DFT results

We ran DD-RSH-CAM on substitutional gold on the zirconium site in ZrO₂ in No. 29 (remark: spin-orbit coupling matters here, and is left out; less sure for a partly filled d or f shell) and found that its transition level above valence band (-2/-3) is 3.87 eV and its transition level below conduction band (-2/-3) is 2.60 eV. We ran DD-RSH-CAM on gold in an interstitial position in 4H-SiC (remark: a lower state may be missing; spin-orbit coupling matters here, and is left out; less sure for a partly filled d or f shell; a charge may not be stable; the guest may have taken a host atom's site; this method missed its lab check) and found that its transition level above valence band (+3/+2) is 0.02 eV and its transition level below conduction band (+3/+2) is 3.31 eV. We ran DD-RSH-CAM on zinc in an interstitial position in wurtzite BeO in No. 186 (remark: a lower state may be missing; the host's gap may be too wide; the guest may have taken a host atom's site; this method missed its lab check) and found that its transition level above valence band (+2/+1) is 7.09 eV, its transition level below conduction band (+2/+1) is 4.58 eV, its transition level above valence band (+1/0) is 7.65 eV, its transition level below conduction band (+1/0) is 4.02 eV, its transition level above valence band (0/-2) is 9.87 eV and its transition level below conduction band (0/-2) is 1.81 eV. When interstitial W in h-BN in P63/mmc is calculated with DD-RSH-CAM (remark: a lower state may be missing; spin-orbit coupling matters here, and is left out; less sure for a partly filled d or f shell; this method missed its lab check), the transition level above valence band (0/-1) is 6.61 eV and the transition level below conduction band (0/-1) is 0.12 eV. We ran r2SCAN meta-GGA on interstitial O in a non-crystalline In-Ga-Zn mixed oxide (In:Ga:Zn = 3:2:1 by moles of metal) (at the position where it settles into a peroxide moiety at charge 0, one O bridging In atoms at 2.12 and 2.18 Å, the other bridging In atoms at 2.19 and 2.25 Å) (remark: a learned potential made the glass; not checked against measurements, and a related check on crystals missed; one site in one model) and found that its transition level above valence band (0/-2) is 0.84 eV. We ran HSE06 hybrid DFT on N on O's site in amorphous Ga-Zn oxide (Ga:Zn = 5:1) (at an O site originally bonded to Ga at 1.90 Å, Ga at 1.92 Å, Zn at 2.01 Å, Zn at 2.12 Å) (remark: a learned potential made the glass; not checked against measurements, and a related check on crystals missed; one site in one model) and found that its transition level above valence band (+1/-1) is 1.83 eV. When substitutional lanthanum on the gallium site in wurtzite GaN in No. 186 is calculated with HSE06 hybrid DFT (remark: less sure for a partly filled d or f shell; a charge may not be stable; the host's gap may be too narrow), the transition level above valence band (+1/0) is 0.06 eV and the transition level below conduction band (+1/0) is 3.15 eV. When Sb_Mo point defect in suspended monolayer 2H-MoTe₂ is calculated with HSE06 hybrid DFT (remark: the defect holds the carrier little better than the perfect sheet does; such values missed their lab check), the transition level above valence band (-1/-2) is 1.65 eV, the transition level below conduction band (-1/-2) is -0.08 eV and the transition level relative to the vacuum level (-1/-2) is -3.57 eV.